* Co13Sn3 [Pm-3m, #221]: PBEsol+DMFT maximum PM-phase persistent d-shell moment 1.679 Bohr magnetons, largest instantaneous d-shell moment m_inst 1.871 Bohr magnetons, quasiparticle mass enhancement 1/Z 5.430
* Ta2Nb2MoP5 [P-6m2, #187], uniaxially strained by -2.25% along [11-20]: PBEsol V/N 15 Å^3/atom
* YPd2Sn2 [I4/mmm, #139]: PBEsol+SOC calculated band gap Eg 0.0 eV
* cubic SrVO3 [Pm-3m], +6.75% shear strain between [110] and [001]: PBEsol (remark: doubtful: the k-mesh, or the interpolation on it, may be too coarse) spin polarization near the Fermi level 13.57 %, maximum site-projected spin moment 0.292 Bohr magnetons
* TiMnV4Mo2 [Pmmn, #59], under biaxial strain of -2.4% in the (001) plane: r2SCAN maximum first-shell bond length around titanium 3.109 angstrom, strain perpendicular to the (001) plane 2.880 %
* Pb3MgS4 [P4/mmm, #123], under biaxial strain of +3% in the (001) plane: PBEsol elastic strain energy 18.88 meV/atom, average in-plane stress (σxx + σyy)/2 (tensile > 0) 3.896 GPa
* W3GaC2 [P63/mmc, #194]: PBEsol V/N 12 Å^3/atom
* Ga7P6Sb [Cm, #8]: r2SCAN (remark: doubtful) hole eff. mass (directional harmonic avg.) 0.306 m₀
* Cu2HgSiSe4 [Pmn21, #31]: EV93 calculated band gap Eg 0.4 eV
* VCu7 [Fm-3m, #225]: PBEsol+SOC N(E) within ~0.2 eV of EF 0.633 states/eV per atom, maximum site-projected spin moment 2.071 Bohr magnetons, largest magnitude of the atomic orbital moment μL 0.018 Bohr magnetons
* YFeCd5 [P4/mmm, #123]: PBEsol (remark: not the ground state) N(E) within ~0.4 eV of EF 0.850 states/eV per atom, GH 29.06 GPa, E_VRH 76.29 GPa, highest Gamma-point phonon wavenumber of the calculated cell 211.9 cm-1, maximum site-projected spin moment 2.547 Bohr magnetons, νH 0.313
* α-niobium dioxide [I41/a, #88]: HSE06 K0 243 GPa [experiment: bulk modulus 235 GPa]